Computed values

With r²SCAN, we obtain for the (001) surface plane of Ca1 Ge1 Mg1 (#129) (remark: on (001), N next to Ca, H to Ca and Ge) a barrier to splitting gaseous NH3 in r2SCAN of 0.21 eV, a barrier to splitting adsorbed NH3 in r2SCAN of 0.96 eV and a transition-state energy for splitting NH3 in r2SCAN of 0.21 eV. With r²SCAN, we obtain for the (130) surface plane of Dy6 S4 Tl1 (#63) (remark: on (130), with the saddle 0.40 eV below the gas) a barrier to splitting gaseous NH3 in r2SCAN of 0.00 eV. Calculations on the (100) surface plane of antiperovskite Gd3AlC with r²SCAN (remark: on the Gd2C side of (100), with the saddle 0.14 eV below the gas) yield a barrier to splitting gaseous NH3 in r2SCAN of 0.00 eV. With r²SCAN, we obtain for the (010) surface plane of Co1 Ni3 Si4 (#6) (remark: on the NiSi side of (010), with the saddle 0.47 eV below the gas) a barrier to splitting gaseous NH3 in r2SCAN of 0.00 eV. With r²SCAN, we obtain for the (102) surface of MgGa2SiAs4 (I-42m) (remark: on (102), with the saddle 0.41 eV below the gas) a barrier to splitting gaseous NH3 in r2SCAN of 0.00 eV. Calculations on the (21-31) surface plane of Nb1 Ta6 (#148) with r²SCAN (remark: on (21−31), with the saddle 0.41 eV below the gas) yield a barrier to splitting gaseous NH3 in r2SCAN of 0.00 eV. With r²SCAN, we obtain for the (01-18) surface plane of N4 Ta1 Zr3 (#166) (remark: on (01−18), with the saddle 0.09 eV below the gas) a barrier to splitting gaseous NH3 in r2SCAN of 0.00 eV. Calculations on the (01-15) surface of MnCo2Ga4 (R-3m) with r²SCAN (remark: on (01−15), N next to Ga, H to Co) yield a barrier to splitting gaseous NH3 in r2SCAN of 0.44 eV, a barrier to splitting adsorbed NH3 in r2SCAN of 1.26 eV and a transition-state energy for splitting NH3 in r2SCAN of 0.44 eV. Calculations on the (111) surface plane of Sc3 Tl1 (#221) with r²SCAN (remark: on (111), with the saddle 0.32 eV below the gas) yield a barrier to splitting gaseous NH3 in r2SCAN of 0.00 eV. With r²SCAN, we obtain for the (100) surface of δ′-Ti2N (I41/amd) (remark: on (100), with the saddle 0.43 eV below the gas) a barrier to splitting gaseous NH3 in r2SCAN of 0.00 eV. Calculations on the (10-1) surface plane of Ce3 Ge1 Te2 (#12) with r²SCAN (remark: on (10−1), N next to Ce, H to Ce and Ge) yield a barrier to splitting gaseous NH3 in r2SCAN of 0.00 eV, a barrier to splitting adsorbed NH3 in r2SCAN of 0.98 eV, a transition-state energy for splitting NH3 in r2SCAN of 0.002 eV and an energy of NH3's fragments side by side in r2SCAN of -0.65 eV. Calculations on the (010) surface plane of Al1 Ba4 Si3 (#25) with r²SCAN (remark: on the BaSi side of (010), with the saddle 0.13 eV below the gas) yield a barrier to splitting gaseous NH3 in r2SCAN of 0.00 eV. Calculations on the (012) surface of InAlBiAs (I212121) with r²SCAN (remark: on (012), with the saddle 0.31 eV below the gas) yield a barrier to splitting gaseous NH3 in r2SCAN of 0.00 eV. Calculations on the (110) surface plane of chalcopyrite MgSiAs2 (#122) with r²SCAN (remark: on (110), with the saddle 0.33 eV below the gas) yield a barrier to splitting gaseous NH3 in r2SCAN of 0.00 eV. Calculations on the (111) surface of Sc5Ge2 (C2/c) with r²SCAN (remark: on (111), with the saddle 0.44 eV below the gas) yield a barrier to splitting gaseous NH3 in r2SCAN of 0.00 eV. With r²SCAN, we obtain for the (100) surface plane of Cr1 Sb2 Zr5 (#140) (remark: on (100), with the saddle 0.60 eV below the gas) a barrier to splitting gaseous NH3 in r2SCAN of 0.00 eV. With r²SCAN, we obtain for the (001) surface plane of B2 Nb1 Zr1 (#38) (remark: on the Nb side of (001), with the saddle 0.59 eV below the gas) a barrier to splitting gaseous NH3 in r2SCAN of 0.00 eV. With r²SCAN, we obtain for the (112) surface of Re3Fe (I4/mmm) (remark: on (112), with the saddle 0.10 eV below the gas) a barrier to splitting gaseous NH3 in r2SCAN of 0.00 eV. Calculations on the (001) surface plane of O1 Sc1 Sn1 (#129) with r²SCAN (remark: on the Sc side of (001), with the saddle 0.42 eV below the gas) yield a barrier to splitting gaseous NH3 in r2SCAN of 0.00 eV. Calculations on the (31-1) surface plane of S7 Sc5 (#12) with r²SCAN (remark: on (31−1), N next to Sc, H to S) yield a barrier to splitting gaseous NH3 in r2SCAN of 0.69 eV, a barrier to splitting adsorbed NH3 in r2SCAN of 1.85 eV, a transition-state energy for splitting NH3 in r2SCAN of 0.685 eV and an energy of NH3's fragments side by side in r2SCAN of 0.46 eV. Calculations on the (001) surface plane of N3 Y2 Zr1 (#139) with r²SCAN (remark: on (001), with the saddle 0.14 eV below the gas) yield a barrier to splitting gaseous NH3 in r2SCAN of 0.00 eV. Calculations on the (130) surface plane of C1 Ge1 Nb3 (#63) with r²SCAN (remark: on (130), with the saddle 0.09 eV below the gas) yield a barrier to splitting gaseous NH3 in r2SCAN of 0.00 eV. With r²SCAN, we obtain for the (10-10) surface plane of Ge3 Hf3 V2 (#193) (remark: on (10−10), with the saddle 0.24 eV below the gas) a barrier to splitting gaseous NH3 in r2SCAN of 0.00 eV. With r²SCAN, we obtain for the (111) surface plane of Au1 Ge3 La4 (#25) (remark: on the La2AuGe side of (111), with the saddle 0.06 eV below the gas) a barrier to splitting gaseous NH3 in r2SCAN of 0.00 eV.